{"compound": "Co3 Mo2 Si1", "space_group": "P63/mmc", "method": "WC", "remark": "doubtful: it includes the strain energy of another functional's geometry", "enthalpy of formation [eV atom⁻¹]": -0.3}
{"compound": "In8 P7 Sb1", "space_group": "P-4m2", "system": "on the lattice of In8As7Sb", "method": "GFN1-xTB (tight binding)", "isotropic shear modulus μ (Hill approximation) [GPa]": 22.61, "Young's modulus E in the Hill approximation [GPa]": 58.75, "C11 [GPa]": 82.47, "C12 [GPa]": 25.01, "C13 [GPa]": 38.48, "C33 [GPa]": 70.21}
{"compound": "Ti2ZrRuN4", "space_group": "P-6m2", "method": "r2SCAN+D3(BJ)-ATM", "V/N [Å3/atom]": 10}
{"compound": "C4 Nb2 Ta1 W1", "space_group": "R-3m", "system": "R-3m order with 20% unlike pairs", "method": "MACE-MPA-0 (machine-learned potential)", "enthalpy of formation [eV atom⁻¹]": -0.4}
{"compound": "C7H4BrNO", "space_group": "P21", "method": "rVV10", "enthalpy of formation [eV atom⁻¹]": -0.1}
{"compound": "Al2 Se2 Te1", "space_group": "P1", "method": "AM05", "remark": "doubtful", "average electron effective mass [mₑ]": 0.40}
{"compound": "Hg6S2SeTe3", "space_group": "C2/m", "system": "on the lattice of Pb6S2SeTe3", "method": "r²SCAN", "average nearest-neighbour interatomic distance [Å]": 2.888, "Hg-site bond length averaged over the 6 nearest neighbours [Å]": 3.147}
{"compound": "LuIrAl", "space_group": "P-62m", "system": "-3.6% biaxial strain in the (0001) plane", "method": "vdW-DF-C09", "V/N [Å3/atom]": 18}
{"compound": "Ga1 Sb1 Se1", "space_group": "Cm", "system": "at 4 GPa", "method": "rev-vdW-DF2", "V/N [Å3/atom]": 26}
{"compound": "Y6Ag4AlGa", "space_group": "C2/m", "system": "+2.4% biaxial strain in the (010) plane", "method": "HSE06", "computed bandgap [eV]": 0.0}
{"compound": "As1 Cs2 F6 Rb1", "space_group": "Fm-3m", "system": "-2.4% biaxial strain in the (110) plane", "method": "MACE-MPA-0 (machine-learned potential)", "E(ε) − E(0) [meV per atom]": 4.146, "average of the two in-plane principal stresses (tension taken as positive) [GPa]": -1.303}
{"compound": "As1 In2 Sb1", "space_group": "R3m", "method": "LDA", "enthalpy of formation [eV atom⁻¹]": -0.1}
{"compound": "As1 Au1 Ca1", "space_group": "P-6m2", "system": "+2.4% uniaxial strain along [1-100], other dimensions held", "method": "MS-PBEl", "D(E) averaged from about 0.2 eV below to about 0.2 eV above EF [states/eV per atom]": 0.248, "average Fermi velocity [10⁵ m/s]": 4.387, "E(ε) − E(0) [meV per atom]": 5.713, "uniaxial stress σ (positive in tension) [GPa]": 3.151}
{"compound": "Al2 Ba3 O6", "space_group": "I4/mmm", "method": "rMGGAC", "computed lowest direct bandgap [eV]": 1.947}
{"compound": "Cr1 Mo2 N4 Ta1", "space_group": "P-3m1", "system": "on the lattice of Mo2CrRuN4", "method": "HSE06", "C33 [GPa]": 865.1, "C44 [GPa]": 267.4, "Voigt-Reuss-Hill Poisson ratio ν_VRH": 0.241, "longitudinal wave velocity of the polycrystalline aggregate [km s⁻¹]": 8.240, "transverse acoustic velocity vT in polycrystalline form [km s⁻¹]": 4.816, "Debye temperature derived from elastic moduli [K]": 753.4}
{"compound": "K1 Nb1 S2", "space_group": "P-6m2", "method": "PET-OMat-S (machine-learned potential)", "enthalpy of formation [eV atom⁻¹]": -1.2}
{"compound": "MnIn2SnO6", "space_group": "R3", "system": "+1.5% biaxial strain in the (10-10) plane", "method": "PBEsol+DMFT", "max. long-lived d moment (PM state) [μ_B]": 4.853, "largest instantaneous d-shell magnetic moment [μ_B]": 4.867}
{"compound": "SnGeSeTe", "space_group": "Pm", "system": "+3% biaxial strain in the (001) plane", "method": "r2SCAN+rVV10", "unit-cell edge length a [Å]": 4.866, "b-axis lattice constant [Å]": 4.227, "cell length c [Å]": 11.37, "D_calc [g/cc]": 5.652, "average nearest-neighbour interatomic distance [Å]": 2.708, "shortest bond length from Ge to its first coordination sphere [Å]": 2.518}
{"compound": "Al3 Cu4 Ta1", "space_group": "P4/mmm", "method": "PET-OMat-S (machine-learned potential)", "isotropic shear modulus μ (Hill approximation) [GPa]": 49.09, "Young's modulus E in the Hill approximation [GPa]": 131.6, "C11 [GPa]": 165.6, "C12 [GPa]": 117.9, "C13 [GPa]": 127.1, "C33 [GPa]": 162.5}
{"compound": "Mn3CoMoGe3", "space_group": "P6322", "method": "MACE-MPA-0 (machine-learned potential)", "V/N [Å3/atom]": 14}
{"compound": "La4 Li3 Rh1", "space_group": "Pmm2", "method": "r²SCAN", "enthalpy of formation [eV atom⁻¹]": -0.1}
{"compound": "Cs3 K1 O6 Rb2", "space_group": "Imm2", "system": "+2.4% biaxial strain in the (001) plane", "method": "LDA", "computed lowest direct bandgap [eV]": 1.445}
{"compound": "rubidium orthosilicate (Rb4SiO4)", "space_group": "P-1", "system": "-2% uniaxial strain along [100]", "method": "r²SCAN", "unit-cell edge length a [Å]": 6.600, "b-axis lattice constant [Å]": 6.780, "cell length c [Å]": 9.375, "D_calc [g/cc]": 4.020, "average nearest-neighbour interatomic distance [Å]": 2.140, "shortest bond length from Rb to its first coordination sphere [Å]": 2.677}
{"compound": "Ag2 Br4 K1 Rb5", "space_group": "C2/m", "system": "-2.25% uniaxial strain along [100]", "method": "HSE06", "unit-cell edge length a [Å]": 8.446, "b-axis lattice constant [Å]": 15.20, "cell length c [Å]": 8.711, "D_calc [g/cc]": 3.165, "average nearest-neighbour interatomic distance [Å]": 3.460, "shortest bond length from Rb to its first coordination sphere [Å]": 3.449}
{"compound": "Rb1 Sb1 Sr1", "space_group": "P63/mmc", "system": "on the lattice of KSrSb", "method": "HSE12", "computed lowest direct bandgap [eV]": 1.524}
{"compound": "C2 Mg2 Nb1 Zr3", "space_group": "P3m1", "system": "P3m1 order with 17% unlike pairs", "method": "PBEsol", "V/N [Å3/atom]": 18}
{"compound": "Cu1 Pd1 Ti4", "space_group": "P4/mmm", "method": "PBEsol", "remark": "without LO-TO splitting", "highest phonon wavenumber at q = 0 (without LO–TO splitting) [cm^-1]": 307}
{"compound": "Bi3 Sc1 Se2 Te4", "space_group": "Imm2", "method": "PBEsol", "V/N [Å3/atom]": 29}
{"compound": "Ag1 Au2 Ga2 La1", "space_group": "P-3m1", "method": "PBEsol", "V/N [Å3/atom]": 20}
{"compound": "Bi2 O6 Ru1", "space_group": "C2/m", "system": "-0.8% biaxial strain in the (100) plane", "method": "r²SCAN", "computed bandgap [eV]": 0.0}
{"compound": "Pb4Sn4Se2Te3S3", "space_group": "Pm", "method": "r2SCANh", "remark": "doubtful", "computed lowest direct bandgap [eV]": 0.507}
{"compound": "SrCuBr4", "space_group": "I4/mcm", "method": "SevenNet-0 (machine-learned potential)", "bulk elastic modulus [GPa]": 26}